Calculated properties

Calculations on SiBr3I(ads) → SiBr2I(ads) + Br(ads) on Si-terminated NbSi2(10-12) with harmonic transition-state theory on RPBE//rev-vdW-DF2 (remark: only an estimate, as no saddle converged) yield a log10(k_rev/s⁻¹) at 300 °C, per site at unit coverages of -2.1 and a log10 γ at 300 °C, γ = reaction probability per gas-surface collision of -12.1.
Calculations on the dissociation of adsorbed SiHCl3 into adsorbed SiHCl2 and Cl on the Ni/Si-terminated NiSi(111) surface with harmonic transition-state theory on RPBE//rev-vdW-DF2 (remark: a lower path, on which other bonds change too, may exist) yield a log10(k_rev/s⁻¹) at 300 °C, per site at unit coverages of -5.5 and a log10 γ at 300 °C, γ = reaction probability per gas-surface collision of -13.3.
With harmonic transition-state theory on r2SCAN+rVV10//rev-vdW-DF2, we obtain for SiH3SiHSiH3* dissociation to SiH3SiH* + SiH3* on TaSi2(10-12)-Si (remark: the same calculation in rev-vdW-DF2 missed its lab check on barriers; the saddle has no imaginary mode on a rigid slab; the saddle is mainly another motion than the bond's breaking; further bonds break past the saddle) a log10(k_rev/s⁻¹) at 300 °C, per site at unit coverages of 2.8.
Calculations on the reaction WHCl5* + H* → WCl5* + H2* on the W(110) surface with harmonic transition-state theory on r2SCAN+rVV10//rev-vdW-DF2 (remark: the same calculation in rev-vdW-DF2 missed its lab check on barriers; only an estimate, as no saddle converged) yield a log10(k_rev/s⁻¹) at 300 °C, per site at unit coverages of -5.3.
Calculations on the reaction Ti(CH3C(CH2)CH3)(CH3)Cl2* → Ti(CH3)Cl2* + CH3C(CH2)CH3* on Al-terminated Al3Ti(110) with harmonic transition-state theory on r2SCAN+rVV10//rev-vdW-DF2 (remark: the same calculation in rev-vdW-DF2 missed its lab check on barriers; may include the slab's own magnetism; the saddle is mainly another motion than the bond's breaking) yield a log10(k_rev/s⁻¹) at 300 °C, per site at unit coverages of 4.3.
With harmonic transition-state theory on r2SCAN+rVV10//rev-vdW-DF2, we obtain for the reaction SiH2(CH3)2* → SiH(CH3)2* + H* on Ru(0001) (remark: the same calculation in rev-vdW-DF2 missed its lab check on barriers; it probably has a faster way to split; no saddle was found on the path; a reactant or product has no intact minimum) a log10(k_rev/s⁻¹) at 300 °C, per site at unit coverages of 12.8.
With harmonic transition-state theory on rev-vdW-DF2, we obtain for the cleavage of NH* to H* + N* on Mo(110) predosed to a coverage of 12.5 NH/nm² (supercell area of 1.12 nm²) (remark: this method missed its lab check on clean surfaces' barriers) a log10(k_rev/s⁻¹) at 300 °C, per site at unit coverages of -0.1.
Calculations on HCOOH* → HCO* + OH* on CO/Rh(111) (CO precoverage = 9.9 nm⁻²) (supercell area of 1.01 nm²) with harmonic transition-state theory on RPBE//rev-vdW-DF2 (remark: the barrier may be too high, as the path starts above the reactants' lowest state) yield a log10(k_rev/s⁻¹) at 300 °C, per site at unit coverages of 7.1 and a log10 of the reactive sticking coefficient at 300 °C, neglecting site blocking by the layer of -24.1.
Calculations on the reaction AlH2(hfac)* → AlH2* + hfac* on Al-terminated θ-CuAl2(001) (hfac: hexafluoroacetylacetonate) with harmonic transition-state theory on RPBE//rev-vdW-DF2 (remark: the surface itself rearranges; DFT didn't follow the whole path) yield a log10(k_rev/s⁻¹) at 300 °C, per site at unit coverages of 4.6.
Calculations on loss of one I atom from adsorbed SiI4 to the surface, forming SiI3* and I*, on Si-terminated MoSi2(112) in the tetragonal phase with harmonic transition-state theory on r2SCAN+rVV10//rev-vdW-DF2 (remark: the same calculation in rev-vdW-DF2 missed its lab check on barriers; the saddle is mainly another motion than the bond's breaking) yield a log10(k_rev/s⁻¹) at 300 °C, per site at unit coverages of 0.3 and a log10 γ at 300 °C, γ = reaction probability per gas-surface collision of 0.0.
Calculations on the breakup of surface-bound CH3O into surface-bound HCHO and H fragments on (021)-oriented, Si-terminated C49 TiSi2 (crystal axes chosen so that a < c < b) with harmonic transition-state theory on r2SCAN+rVV10//rev-vdW-DF2 (remark: the same calculation in rev-vdW-DF2 missed its lab check on barriers; the surface itself rearranges) yield a log10(k_rev/s⁻¹) at 300 °C, per site at unit coverages of 0.9.
With harmonic transition-state theory on optB88-vdW//rev-vdW-DF2, we obtain for the reaction Si3H8* → SiH3SiH2SiH2* + H* on Si-terminated ZrSi2(021) (axes c < a < b) (remark: the same calculation in rev-vdW-DF2 missed its lab check on barriers) a log10(k_rev/s⁻¹) at 300 °C, per site at unit coverages of 0.1 and a log10 γ at 300 °C, γ = reaction probability per gas-surface collision of -0.2.